Relaxed structures from a DFT study of interstitial O near the interface of amorphous HfO2 on amorphous InGaZn4O7

They can include metastable forms and reference structures, such as a clean host or a free molecule. Learned potentials proposed many of the starting structures, and made any amorphous part.

A periodic cell (Ga11Hf40In11O158Zn44, charge -1, net moment 1 μB), relaxed in HSE06:
264
Lattice="11 0 0 0 11 0 0 0 26.5684" pbc="T T T"
O 4.454 8.655 0.035
O 3.018 6.501 0.529
O 10.975 7.09 0.588
In 1.434 2.639 0.84
O 6.72 9.099 1.023
O 9.755 9.529 0.997
Zn 0.16 10.847 1.083
Zn 2.885 8.431 1.246
O 6.18 5.59 1.326
Zn 5.921 1.866 1.411
O 1.367 4.601 1.437
Zn 7.209 7.231 1.351
O 1.889 10.023 1.428
O 5.134 0.082 1.489
In 8.021 10.587 1.57
Zn 4.382 6.041 1.886
O 10.857 1.668 2.023
Zn 3.301 0.159 2.121
Zn 10.181 7.946 2.23
O 7.81 1.502 2.305
O 2.598 1.943 2.469
O 5.39 3.276 2.619
Zn 5.475 9.351 2.571
O 8.886 4.175 2.731
Zn 6.904 4.41 2.729
Ga 9.297 2.414 2.793
O 4.255 7.881 2.754
O 8.428 7.308 2.874
Zn 1.464 5.248 3.203
O 3.458 5.516 3.604
O 7.066 10.048 3.624
Zn 0.982 1.904 3.727
In 3.715 3.28 3.734
O 0.098 6.542 3.701
O 10.295 9.199 3.986
O 4.015 10.581 3.971
In 9.016 5.746 4.182
Zn 5.791 0.317 4.425
O 1.711 3.603 4.425
Ga 3.73 7.198 4.44
O 9.96 1.898 4.516
Zn 8.213 8.744 4.497
O 2.224 8.368 4.633
O 7.057 4.916 4.652
Ga 0.43 7.966 4.826
Zn 10.146 10.969 4.754
O 1.312 0.354 5.097
O 4.968 2.117 5.064
Ga 2.765 10.075 5.167
Zn 6.326 3.404 5.524
O 8.245 7.228 5.723
O 5.058 7.46 5.659
Zn 0.979 4.67 5.944
O 9.987 4.962 5.893
Zn 9.532 3.062 6.123
Zn 6.494 6.184 6.119
O 8.899 10.445 6.144
O 6.015 10.89 6.397
O 2.23 6.012 6.473
O 0.041 7.929 6.607
Ga 1.187 1.35 6.678
Zn 4.648 1.308 6.795
O 7.745 2.439 6.753
Zn 5.351 9.022 6.793
O 0.418 2.971 6.935
O 5.349 4.553 6.923
O 3.371 9.646 6.872
Ga 7.677 0.53 6.98
In 9.432 6.573 7.365
Zn 10.164 9.56 7.396
O 2.837 1.191 7.464
Zn 3.666 5.262 7.519
O 0.153 0.252 7.733
Zn 1.85 7.5 7.704
O 7.622 5.529 8.033
O 6.329 8.343 8.384
O 5.258 2.02 8.512
In 6.571 3.667 8.455
Ga 2.662 10.437 8.479
Zn 0.639 3.878 8.737
O 7.711 0.256 8.778
O 10.682 5.575 8.752
O 9.39 8.38 8.779
O 1.476 9.042 8.85
O 2.601 4.106 8.939
O 3.495 6.867 8.915
Zn 3.318 2.322 9.236
Ga 0.253 0.888 9.47
Zn 4.63 8.33 9.512
O 4.193 10.227 9.611
Zn 5.724 0.54 9.655
In 6.737 6.44 9.668
O 10.687 2.559 9.803
In 7.697 9.326 9.828
O 2.045 0.712 9.864
O 5.361 4.863 10.05
In 10.958 8.918 10.336
O 7.377 3.105 10.418
O 10.127 10.837 10.411
Zn 8.247 1.332 10.466
In 3.313 5.465 10.476
Ga 10.267 5.899 10.49
O 8.429 6.094 10.914
O 6.048 7.953 10.897
O 4.109 2.025 11.037
O 0.52 7.093 11.089
O 6.893 10.951 11.105
Zn 5.586 3.306 11.38
O 8.923 8.832 11.507
In 3.33 10.912 11.549
Zn 8.413 4.248 11.678
O 10.414 4.52 11.718
Zn 10.747 2.594 11.765
O 1.596 9.723 11.926
O 2.288 4.535 12.052
O 3.713 6.84 12.108
Zn 2.053 7.881 12.234
O 9.072 1.56 12.316
Zn 9.411 10.583 12.27
Zn 2.754 2.611 12.375
Zn 8.307 7.368 12.608
Ga 5.159 7.882 12.643
O 4.715 9.67 12.596
O 1.028 1.747 12.888
Zn 6.37 10.723 12.962
Zn 0.523 5.405 13.111
O 5.148 3.956 13.165
O 3.714 0.855 13.443
O 6.552 6.963 13.453
O 8.158 4.048 13.584
Zn 3.481 5.056 13.571
Zn 1.056 10.745 13.683
O 6.542 1.562 13.783
O 1.387 7.042 13.827
Ga 8.268 2.224 13.912
O 9.554 6.596 13.925
O 10.2 9.894 13.883
Zn 6.468 5.021 14.043
O 7.202 9.547 14.283
O 2.936 3.114 14.367
Zn 10.754 8.053 14.404
O 10.886 4.176 14.596
Zn 4.063 10.177 14.623
Hf 4.798 2.167 14.659
O 4.525 8.13 14.732
Hf 1.086 2.578 14.898
O 2.192 9.585 14.88
O 9.331 1.477 15.207
Hf 9.273 5.172 15.384
O 3.149 5.669 15.367
Hf 8.758 10.291 15.397
O 1.014 0.736 15.505
Hf 2.59 7.605 15.511
O 7.283 5.857 15.649
Hf 6.506 7.805 15.581
O 4.758 0.618 16.002
O 5.123 3.684 16.008
O 8.145 3.687 16.24
O 0.661 7.865 16.216
O 8.468 8.322 16.158
O 7.521 0.434 16.537
O 10.286 9.93 16.605
O 1.742 3.231 16.673
Hf 1.339 10.223 16.854
Hf 3.38 4.472 17.013
O 5.866 9.08 17.013
O 9.826 5.99 17.137
O 5.437 6.583 17.062
O 2.928 8.766 17.207
Hf 8.683 2.031 17.324
Hf 6.632 4.745 17.439
Hf 10.097 8.017 17.507
Hf 5.848 0.024 17.644
O 1.955 0.68 18.015
O 10.207 3.452 17.997
O 2.926 6.15 18.069
O 10.19 0.978 18.262
Hf 4.436 7.873 18.274
Hf 0.911 2.288 18.448
O 4.903 4.28 18.426
O 7.308 2.98 18.462
O 0.348 9.403 18.661
O 7.741 5.868 18.806
O 2.446 3.692 18.913
O 7.61 0.454 18.991
O 8.766 8.702 18.966
O 4.778 9.82 18.985
O 5.042 1.397 19.079
Hf 9.661 5.088 19.192
O 0.336 6.884 19.279
Hf 9.413 10.66 19.617
Hf 4.216 3.107 19.934
Hf 1.941 5.605 19.887
O 5.695 7.396 19.866
O 2.988 7.588 20.227
Hf 7.702 7.61 20.29
Hf 1.098 8.679 20.325
Hf 7.349 2.058 20.447
O 0.259 4.48 20.365
O 0.777 1.907 20.457
O 8.816 3.702 20.47
Hf 4.402 10.959 20.536
O 2.448 10.203 20.655
O 9.163 1.241 20.887
O 9.166 6.439 20.907
O 5.895 3.473 20.984
O 3.37 4.628 20.987
O 10.927 10.299 21.05
O 3.378 1.611 21.187
O 8.355 9.507 21.343
O 6.239 0.507 21.354
Hf 10.332 2.916 21.538
Hf 4.635 7.477 21.66
Hf 1.629 0.662 21.849
O 4.807 9.523 21.887
O 1.795 6.183 22.079
O 10.995 8.001 22.098
O 6.666 7.87 22.212
O 7.568 2.485 22.644
O 4.956 5.741 22.611
Hf 6.684 10.004 22.642
Hf 9.729 6.237 22.845
O 10.869 1.184 22.927
O 1.468 3.332 22.891
Hf 6.356 4.116 22.894
O 7.697 5.647 22.938
Hf 9.991 9.905 22.876
Hf 2.951 4.651 22.953
O 10.064 4.286 23.094
O 1.473 9.8 23.119
Hf 1.582 7.71 23.444
O 3.623 7.873 23.419
O 4.502 3.372 23.56
O 8.33 10.872 23.579
O 8.966 8.129 23.688
O 2.335 1.043 23.827
O 5.744 0.641 24.275
Hf 7.142 7.143 24.253
Hf 0.59 2.427 24.513
O 0.131 6.751 24.514
O 6.176 8.976 24.496
Hf 7.722 1.562 24.553
O 2.549 5.801 24.651
Hf 4.065 1.896 24.883
O 7.149 3.635 24.87
O 10.695 9.689 24.859
O 9.543 2.199 25.021
Zn 9.176 4.156 25.026
O 8.823 6.088 25.118
Hf 1.826 10.431 25.077
O 5.649 6.151 25.233
Hf 3.968 7.256 25.329
O 2.071 8.418 25.384
O 2.434 2.938 25.605
O 0.14 4.087 25.736
Hf 9.92 8.04 25.69
O 3.671 0.027 25.75
Hf 5.602 10.262 26.04
O 0.816 0.92 26.082
Zn 5.97 4.437 26.235
O 7.973 7.673 26.163
O 7.321 0.461 26.31
Hf 1.191 5.715 26.293
O 5.125 2.678 26.384

A periodic cell (Ga11Hf40In11O158Zn44, charge -2), relaxed in HSE06:
264
Lattice="11 0 0 0 11 0 0 0 26.5684" pbc="T T T"
O 4.461 8.641 0.053
O 3.038 6.513 0.513
O 10.964 7.083 0.586
In 1.407 2.679 0.811
O 9.76 9.578 1.086
Zn 0.15 10.88 1.072
Zn 7.244 7.319 1.223
Zn 2.873 8.444 1.222
O 6.63 9.163 1.152
O 6.202 5.65 1.298
Zn 5.907 1.901 1.423
O 1.39 4.633 1.441
O 1.88 10.039 1.414
O 5.093 0.147 1.494
In 8.009 10.6 1.586
Zn 4.407 6.101 1.881
O 10.844 1.713 2.015
Zn 3.273 0.195 2.098
Zn 10.177 7.968 2.216
O 7.79 1.53 2.302
O 2.575 1.979 2.458
O 5.392 3.33 2.624
Zn 5.42 9.411 2.646
O 8.881 4.205 2.721
Zn 6.901 4.482 2.705
Ga 9.278 2.441 2.778
O 8.418 7.324 2.848
O 4.211 7.914 2.774
Zn 1.464 5.282 3.199
O 3.457 5.541 3.607
Zn 0.965 1.935 3.714
In 3.699 3.312 3.709
O 0.094 6.569 3.71
O 7.061 10.101 3.69
O 10.266 9.219 4.027
O 4.008 10.609 3.977
In 9.014 5.772 4.166
Zn 5.785 0.369 4.444
O 1.698 3.628 4.426
Ga 3.709 7.22 4.448
Zn 8.189 8.729 4.443
O 9.938 1.924 4.506
O 7.053 4.947 4.645
O 2.204 8.392 4.664
Zn 10.104 10.997 4.748
Ga 0.409 7.992 4.841
O 1.307 0.387 5.094
O 4.949 2.15 5.064
Ga 2.752 10.104 5.167
Zn 6.305 3.441 5.505
O 8.235 7.249 5.718
O 5.037 7.487 5.672
Zn 0.964 4.683 5.938
O 9.974 4.982 5.888
Zn 9.514 3.083 6.108
Zn 6.483 6.215 6.104
O 8.918 10.52 6.195
O 6 10.926 6.424
O 2.214 6.019 6.486
O 0.029 7.939 6.626
Ga 1.182 1.368 6.678
Zn 4.632 1.343 6.8
O 7.726 2.477 6.761
Zn 5.342 9.055 6.798
O 0.393 2.98 6.935
O 5.348 4.582 6.922
O 3.361 9.686 6.875
Ga 7.661 0.569 7
In 9.421 6.588 7.362
Zn 10.15 9.579 7.402
O 2.829 1.229 7.478
Zn 3.662 5.277 7.517
Zn 1.835 7.501 7.715
O 0.211 0.232 7.755
O 7.623 5.547 8.043
In 6.574 3.683 8.447
O 6.322 8.364 8.388
O 5.256 2.044 8.518
Ga 2.644 10.451 8.482
Zn 0.632 3.886 8.732
O 7.702 0.281 8.798
O 10.673 5.583 8.752
O 9.381 8.394 8.786
O 2.593 4.115 8.938
O 3.496 6.87 8.917
O 1.493 9.03 8.877
Zn 3.314 2.335 9.243
Ga 0.258 0.892 9.485
Zn 4.623 8.339 9.513
O 4.187 10.236 9.611
Zn 5.709 0.558 9.661
In 6.734 6.45 9.675
O 10.688 2.563 9.803
In 7.687 9.34 9.834
O 2.048 0.717 9.883
O 5.359 4.871 10.05
In 10.954 8.916 10.339
O 7.375 3.118 10.419
O 10.132 10.836 10.417
Zn 8.229 1.341 10.482
In 3.311 5.468 10.476
Ga 10.259 5.899 10.492
O 8.425 6.099 10.922
O 6.038 7.956 10.902
O 4.114 2.026 11.037
O 0.51 7.091 11.097
O 6.876 10.954 11.112
Zn 5.584 3.314 11.376
O 8.913 8.836 11.511
In 3.332 10.9 11.551
Zn 8.406 4.254 11.685
O 10.408 4.518 11.717
Zn 10.739 2.595 11.767
O 1.597 9.714 11.932
O 2.286 4.526 12.044
O 3.71 6.834 12.11
Zn 2.049 7.873 12.243
O 9.068 1.556 12.318
Zn 9.416 10.582 12.276
Zn 2.748 2.599 12.369
Zn 8.309 7.373 12.621
O 4.714 9.66 12.605
Ga 5.156 7.87 12.658
O 1.021 1.737 12.879
Zn 6.372 10.71 12.97
Zn 0.511 5.399 13.118
O 5.146 3.948 13.164
O 3.704 0.84 13.439
O 6.556 6.945 13.454
O 8.154 4.037 13.586
Zn 3.473 5.037 13.567
Zn 1.063 10.723 13.687
O 6.542 1.551 13.787
O 1.393 7.023 13.832
Ga 8.268 2.215 13.924
O 9.56 6.582 13.927
O 10.206 9.874 13.88
Zn 6.463 5.005 14.053
O 7.216 9.528 14.275
O 2.927 3.096 14.356
Zn 10.763 8.037 14.418
O 10.88 4.157 14.591
Zn 4.064 10.159 14.628
Hf 4.792 2.15 14.656
O 4.533 8.108 14.728
Hf 1.077 2.556 14.893
O 2.199 9.555 14.882
O 9.348 1.46 15.2
Hf 9.274 5.155 15.392
O 3.155 5.646 15.361
Hf 8.767 10.27 15.398
O 1.027 0.71 15.495
Hf 2.599 7.578 15.527
Hf 6.509 7.785 15.591
O 7.286 5.837 15.653
O 4.762 0.596 15.992
O 5.116 3.658 16
O 8.148 3.662 16.233
O 0.673 7.835 16.221
O 8.475 8.303 16.159
O 7.529 0.418 16.526
O 10.3 9.903 16.597
O 1.737 3.212 16.662
Hf 1.35 10.203 16.859
Hf 3.381 4.447 17.011
O 5.879 9.067 17.01
O 9.834 5.972 17.137
O 5.437 6.569 17.062
O 2.942 8.751 17.208
Hf 8.689 2.011 17.33
Hf 6.641 4.725 17.45
Hf 10.108 7.995 17.516
Hf 5.857 0.008 17.644
O 1.962 0.668 18.004
O 10.205 3.43 17.992
O 2.923 6.131 18.05
O 10.194 0.951 18.258
Hf 4.441 7.85 18.293
Hf 0.91 2.273 18.444
O 4.905 4.263 18.421
O 7.303 2.948 18.455
O 0.362 9.383 18.656
O 7.744 5.821 18.791
O 2.454 3.668 18.897
O 7.61 0.427 18.983
O 8.784 8.67 18.975
O 4.779 9.805 18.975
O 5.046 1.376 19.068
Hf 9.659 5.079 19.208
O 0.34 6.865 19.273
Hf 9.414 10.63 19.624
Hf 4.223 3.085 19.933
Hf 1.948 5.581 19.886
O 5.727 7.388 19.869
O 3.017 7.571 20.196
O 0.275 4.448 20.346
Hf 7.726 7.614 20.35
Hf 1.107 8.654 20.326
O 0.791 1.873 20.443
Hf 7.347 2.034 20.453
O 8.822 3.675 20.459
Hf 4.405 10.939 20.53
O 2.453 10.178 20.661
O 9.162 1.214 20.879
O 9.166 6.404 20.921
O 5.9 3.452 20.978
O 3.376 4.6 20.971
O 10.927 10.274 21.048
O 3.384 1.589 21.179
O 8.34 9.494 21.329
O 6.235 0.493 21.355
Hf 10.34 2.876 21.518
Hf 4.655 7.457 21.66
Hf 1.635 0.642 21.855
O 4.81 9.51 21.874
O 1.83 6.175 22.056
O 0.025 7.976 22.079
O 6.665 7.865 22.238
O 7.579 2.465 22.637
O 4.94 5.712 22.599
Hf 6.663 9.997 22.671
O 10.878 1.188 22.914
O 1.521 3.312 22.877
Hf 6.373 4.1 22.9
O 7.678 5.629 22.916
Hf 9.736 6.15 22.903
Hf 10.006 9.861 22.891
Hf 2.988 4.646 22.951
O 10.117 4.194 23.084
O 1.45 9.798 23.124
Hf 1.591 7.697 23.432
O 3.625 7.875 23.391
O 4.514 3.346 23.553
O 8.996 8.114 23.63
O 8.34 10.848 23.576
O 2.342 1.024 23.825
O 5.763 0.619 24.267
Hf 7.202 7.147 24.307
Hf 0.605 2.441 24.487
O 0.181 6.716 24.499
O 6.096 8.949 24.492
Hf 7.737 1.541 24.555
O 2.592 5.802 24.643
Hf 4.074 1.879 24.884
O 7.138 3.603 24.869
O 10.693 9.658 24.874
O 9.553 2.195 25.034
O 8.93 6.021 24.959
Zn 9.183 4.13 25.055
Hf 1.814 10.422 25.084
O 5.672 6.14 25.219
Hf 4.007 7.277 25.299
O 2.101 8.413 25.372
O 2.451 2.921 25.589
O 3.679 0.005 25.741
Hf 9.87 7.978 25.667
O 0.187 4.072 25.762
O 0.816 0.93 26.074
O 7.973 7.903 26.088
Hf 5.608 10.242 26.072
Zn 5.961 4.441 26.228
O 7.327 0.451 26.311
Hf 1.217 5.741 26.283
O 5.116 2.689 26.386
